Calculated properties

RPBE run on chalcopyrite CuGaSe2 finished: calculated direct band gap = 0.245 eV [experiment: band gap = 1.68 eV (chalcopyrite)]
HSEsol run on Al3AsP2 (space group #156), Te replacing P (site 1 of 2), 1 in 18 (remark: doubtful) finished: net μ_spin per cell = 1 μ_B
WC run on WMoN2 (space group #156) finished: density of electronic states g(E) within roughly 0.4 eV on either side of the Fermi level = 0.656 states/eV per atom
GGA-PBEsol run on B11 TiAg, (100) face, 5.7 Å film finished: WF = 3.7 eV
LDA run on GaAlO3 (space group #155), neutral Ga monovacancy, 40-atom cell, from the pure elements (remark: doubtful: it includes the strain energy of another functional's geometry) finished: defect formation enthalpy ΔH_f = 9.6 eV
optB88-vdW run on RbZnCl3 (space group #194) finished: compression modulus = 24 GPa
GGA-PBE run on Ga4Al2N3P3 (space group #156), neutral P-on-N antisite (site 1 of 3), 36-atom cell finished: calculated ε(lowest unoccupied) − ε(highest occupied) = 0.000 eV
r²SCAN run on MgCdHg2Se4 (space group #25) finished: a = 4.340 Å, unit cell dimension b = 8.669 Å, c lattice constant = 6.073 Å
AM05 run on Al2GaPAs2 (space group Imm2) (remark: doubtful: it includes the strain energy of another functional's geometry) finished: energy of mixing ΔE_mix (reference states: Ga3PAs2 and Al3PAs2, both in space group Imm2) = 6.512 meV per atom
r²SCAN run on ScZnInO4 (space group R3m), neutral In vacancy, 28-atom cell, from the pure elements finished: defect formation enthalpy ΔH_f = 9.3 eV
GGA-PBEsol run on Co2Pd (space group #164), (11-20) face, 5.1 Å film finished: density of electronic states g(E) within roughly 0.2 eV on either side of the Fermi level = 1.013 states/eV per atom, electron spin polarization in an energy window around E_F = -73.13 %, maximum local spin moment = 1.890 μ_B
optB88-vdW run on ScGe2SbS5 (space group #156), sheet, 1 layer (remark: doubtful) finished: electron affinity = 5.5 eV
HSE run on GaAlAs2 (space group #8), neutral Ga monovacancy (site 2 of 3), 36-atom cell (remark: doubtful: the moment doesn't fit the electron count, so bands are partly filled on this k-mesh) finished: calculated largest energy gap near the Fermi level = 1.147 eV, calculated ε(lowest unoccupied) − ε(highest occupied) = 0.000 eV, net μ_spin per cell = 1.5 μ_B, maximum local spin moment = 0.263 μ_B
HSE03 run on Sb2S3 (space group C2/m), sheet, 2 layers finished: electron affinity = 4.7 eV
r²SCAN run on Ta2TiC3 (space group Immm), neutral C vacancy (site 2 of 2), 30-atom cell finished: density of electronic states g(E) within roughly 0.4 eV on either side of the Fermi level = 0.290 states/eV per atom
MACE-MPA-0 (machine-learned potential) run on HfSnO4 (space group Cmmm), neutral Sn vacancy, under +1.6% of biaxial strain in the (100) plane ({110} on the underlying tetragonal axes), 24-atom cell, from the pure elements finished: defect formation enthalpy ΔH_f = 11.0 eV